DFT results

With r2SCAN, we obtain for an O atom (neighbours Ga at 1.87 Å (which has 3 O), Zn at 1.92 Å (4 O), Zn at 2.04 Å (5 O), In at 2.43 Å (6 O); 2.78 Å from the defect) at an O vacancy holding one H (charge 0; as H on metal; the missing O was bonded to 1 In, 1 Ga and 1 Zn; nearest metals Zn at 1.7 Å, Ga at 1.8 Å, In at 2.3 Å, Zn at 3.4 Å and Zn at 3.5 Å) in amorphous In-Ga-Zn-O (In:Ga:Zn = 5:1:6) (remark: not checked against measurements; a learned potential made the glass; it may ionize in a larger cell; this form is never the stable one in HSE06) an isotropic hyperfine interaction constant of the ¹⁷O nucleus of -35.1 MHz, a smallest-magnitude principal value of the ¹⁷O hyperfine tensor of -24.2 MHz, a principal ¹⁷O hyperfine coupling constant of intermediate magnitude of -24.4 MHz and an oxygen-17 principal hyperfine parameter A of largest magnitude of -56.7 MHz.
Calculations on an O atom (neighbours Ga at 2.01 Å (which has 5 O), In at 2.15 Å (7 O), In at 2.16 Å (5 O), In at 2.49 Å (4 O); 4.29 Å from the defect) at an O vacancy holding one H (charge 0; as H on metal; the missing O was bonded to 1 In, 1 Ga and 1 Zn; nearest metals Ga at 1.7 Å, Zn at 2.2 Å, In at 2.3 Å, Ga at 2.8 Å and Ga at 3.3 Å) in amorphous InGaZnO4 of low density (5.53 g/cm³) with HSE06 on r²SCAN geometries (remark: not checked against measurements; a learned potential made the glass; it may ionize in a larger cell; this form is never the stable one in HSE06) yield an isotropic hyperfine interaction constant of the ¹⁷O nucleus of -85.0 MHz, a smallest-magnitude principal value of the ¹⁷O hyperfine tensor of -77.0 MHz, a principal ¹⁷O hyperfine coupling constant of intermediate magnitude of -77.0 MHz and an oxygen-17 principal hyperfine parameter A of largest magnitude of -101 MHz.
With r2SCAN, we obtain for an O atom (neighbours Ga at 1.99 Å (which has 4 O), Zn at 2.09 Å (4 O), In at 2.17 Å (5 O), Ga at 2.24 Å (6 O), In at 2.58 Å (5 O); 2.97 Å from the defect) at an O vacancy holding one H (charge 0; as H on metal; the missing O was bonded to 1 In, 1 Ga and 1 Zn; nearest metals In at 1.9 Å, Ga at 1.9 Å, Zn at 2.3 Å, Ga at 3.5 Å and Ga at 3.7 Å) in amorphous In-Ga-Zn oxide (In:Ga:Zn = 1:4:1) (remark: not checked against measurements; a learned potential made the glass; it may ionize in a larger cell; this form is never the stable one in HSE06) an isotropic hyperfine interaction constant of the ¹⁷O nucleus of -135 MHz, a smallest-magnitude principal value of the ¹⁷O hyperfine tensor of -124 MHz, a principal ¹⁷O hyperfine coupling constant of intermediate magnitude of -126 MHz and an oxygen-17 principal hyperfine parameter A of largest magnitude of -156 MHz.
Calculations on an O atom (neighbours Ga at 1.87 Å (which has 4 O), Ga at 1.90 Å (5 O), In at 2.16 Å (3 O); 2.65 Å from the defect) at an O vacancy with one H 2.3 Å away (charge 0; as H on metal; the missing O was bonded to 2 In and 1 Ga; the metals nearest to the vacant site are Ga at 1.7 Å, In at 1.8 Å, In at 2.5 Å, Ga at 2.9 Å and Zn at 3.1 Å) in amorphous In-Ga-Zn oxide (In:Ga:Zn = 2:3:1) with LAK on r²SCAN geometries (remark: not checked against measurements; a learned potential made the glass; this form is never the stable one in HSE06) yield an isotropic hyperfine interaction constant of the ¹⁷O nucleus of -62.3 MHz, a smallest-magnitude principal value of the ¹⁷O hyperfine tensor of -55.5 MHz, a principal ¹⁷O hyperfine coupling constant of intermediate magnitude of -55.8 MHz and an oxygen-17 principal hyperfine parameter A of largest magnitude of -75.6 MHz.
With LAK on r²SCAN geometries, we obtain for an O atom (neighbours Zn at 1.97 Å (which has 4 O), Zn at 1.98 Å (3 O), Zn at 2.03 Å (4 O), In at 2.14 Å (3 O); 3.14 Å from the defect) at an O vacancy holding one H (charge 0; as H on metal; the missing O was bonded to 4 Zn; nearest metals Zn at 1.8 Å, Zn at 2.2 Å, Zn at 2.8 Å, Zn at 2.9 Å and In at 3.4 Å) in amorphous In-Ga-Zn-O (In:Ga:Zn = 1:3:6) (remark: not checked against measurements; a learned potential made the glass; it may ionize in a larger cell; this form is never the stable one in HSE06) an isotropic hyperfine interaction constant of the ¹⁷O nucleus of -121 MHz, a smallest-magnitude principal value of the ¹⁷O hyperfine tensor of -106 MHz, a principal ¹⁷O hyperfine coupling constant of intermediate magnitude of -106 MHz and an oxygen-17 principal hyperfine parameter A of largest magnitude of -150 MHz.
With HSE06 on r²SCAN geometries, we obtain for an O atom (neighbours Ga at 1.85 Å (which has 4 O), Zn at 1.98 Å (4 O), Zn at 2.00 Å (3 O), Zn at 2.27 Å (5 O); 5.92 Å from the defect) at an O vacancy holding one H (charge 0; as H on metal; the missing O was bonded to 2 Ga and 1 Zn; nearest metals Ga at 1.9 Å, Ga at 2.0 Å, Zn at 3.4 Å, Ga at 3.7 Å and Ga at 3.7 Å) in amorphous GaZnO_x (Ga/Zn = 1/1) (remark: not checked against measurements; a learned potential made the glass; this form is never the stable one in HSE06) an isotropic hyperfine interaction constant of the ¹⁷O nucleus of -52.0 MHz, a smallest-magnitude principal value of the ¹⁷O hyperfine tensor of -44.0 MHz, a principal ¹⁷O hyperfine coupling constant of intermediate magnitude of -44.0 MHz and an oxygen-17 principal hyperfine parameter A of largest magnitude of -67.9 MHz.